Relaxed structures from a DFT study of the reaction S-H* + ZnEt2 → S-ZnEt* + C2H6 (first ligand exchange) on Ge(100)-(2×1), with one SH and one H on each dimer, and every SH on the same side of the row

They can include metastable forms and reference structures, such as a clean host or a free molecule. Learned potentials proposed many of the starting structures, and made any amorphous part.

A slab (C2Ge56H28S4Zn), relaxed in r2SCAN+rVV10 with the first 32 atoms held:
91
Lattice="11.3135 0 0 0 11.3135 0 0 0 30" pbc="T T F"
H 3.677 0.849 6.008
H 9.332 0.846 6.002
H 4.809 1.98 6.006
H 10.468 1.982 6.001
H 0.847 3.673 6.001
H 6.505 3.678 6.008
H 1.982 4.81 6.002
H 7.637 4.81 6.006
H 3.674 6.502 6
H 9.333 6.506 6.008
H 4.812 7.638 6.001
H 10.465 7.64 6.005
H 0.85 9.334 6.009
H 6.503 9.33 6.001
H 1.98 10.467 6.006
H 7.641 10.466 6
Ge 2.828 0 6.938
Ge 8.485 0 6.938
Ge 0 2.828 6.938
Ge 5.657 2.828 6.938
Ge 2.828 5.657 6.938
Ge 8.485 5.657 6.938
Ge 0 8.485 6.938
Ge 5.657 8.485 6.938
Ge 1.414 1.414 8.353
Ge 7.071 1.414 8.353
Ge 4.243 4.243 8.353
Ge 9.899 4.243 8.353
Ge 1.414 7.071 8.353
Ge 7.071 7.071 8.353
Ge 4.243 9.899 8.353
Ge 9.899 9.899 8.353
Ge 11.292 0.018 9.763
Ge 8.508 2.807 9.756
Ge 2.806 2.854 9.76
Ge 0.018 5.636 9.756
Ge 5.633 5.681 9.761
Ge 2.848 8.466 9.757
Ge 8.465 8.507 9.762
Ge 5.68 11.289 9.753
Ge 4.241 1.406 11.076
Ge 7.069 4.238 11.084
Ge 9.9 7.071 11.089
Ge 1.414 9.895 11.094
Ge 1.408 4.247 11.25
Ge 9.896 1.413 11.252
Ge 4.244 7.081 11.254
Ge 7.07 9.9 11.253
Ge 5.667 2.803 12.44
Ge 8.489 5.647 12.451
Ge 0.01 8.47 12.463
Ge 2.835 11.312 12.452
Ge 8.477 0.002 12.716
Ge 11.309 2.828 12.705
Ge 2.819 5.673 12.702
Ge 5.645 8.506 12.722
Ge 4.308 4.154 13.948
Ge 1.515 1.365 13.987
Ge 6.978 1.477 14.028
Ge 9.823 4.315 14.006
Ge 7.163 7.016 13.996
Ge 1.343 7.149 14.039
Ge 9.983 9.823 13.992
Ge 4.163 10.003 14.035
Ge 6.198 5.097 15.176
Ge 0.521 10.821 15.243
Ge 5.104 0.561 15.313
Ge 3.334 2.367 15.305
Ge 7.973 3.332 15.271
Ge 10.797 6.154 15.281
Ge 9.039 7.949 15.27
Ge 2.298 9.033 15.287
H 8.288 3.02 16.74
H 11.134 5.751 16.721
H 2.677 8.685 16.735
H 5.488 0.18 16.751
H 5.353 6.85 17.172
S 11.049 0.103 17.257
S 2.564 2.938 17.296
S 5.587 5.537 17.346
S 8.306 8.463 17.325
H 0.777 0.911 17.555
H 9.418 9.131 17.687
Zn 3.121 5.011 17.843
H 0.887 7.42 18.027
H 3.327 7.393 18.645
C 2.676 6.565 18.942
C 1.221 7.027 18.991
H 0.541 6.213 19.254
H 1.076 7.825 19.726
H 3.009 6.277 19.947
